DFT results

missing O atom with added N near the Al₂O₃-on-As-terminated-In₀.₅Ga₀.₅As(001) interface, 1.0 Å from the upper As-terminated (001) face of In₀.₅Ga₀.₅As, interface 1, into amorphous Al₂O₃ by HISS (remark: one site in one model; one charge is only metastable; the same calculation in HSE06 missed its lab check) => trap energy E_T − E_V for the +1/-1 transition, with respect to the In₀.₅Ga₀.₅As valence band -0.25 eV, trap energy E_T − E_V for the 0/-1 transition, with respect to the In₀.₅Ga₀.₅As valence band -0.61 eV
single arsenic vacancy near the interface of fully strained In₀.₅Ga₀.₅As on (001)-oriented InP, at a depth of 6.6 Å in the In₀.₅Ga₀.₅As from interface 1, with 2 Ga + 2 In as nearest neighbors by HISS (remark: one site in one model; one charge is only metastable; not converged with the cell's size; the same calculation in HSE06 missed its lab check) => trap energy E_T − E_V for the +1/-1 transition, with respect to the In₀.₅Ga₀.₅As valence band 0.97 eV, trap energy E_T − E_V for the 0/-1 transition, with respect to the In₀.₅Ga₀.₅As valence band 0.95 eV, trap energy E_T − E_V for the -1/-2 transition, with respect to the In₀.₅Ga₀.₅As valence band 1.42 eV